First-principles data

HSE run on tetragonal YIrSi3 (space group I4mm), As at the Si position (5-fold site), 1-in-15 replacement finished: density of states N(E) averaged over approximately E_F ± 0.4 eV = 0.237 states/eV per atom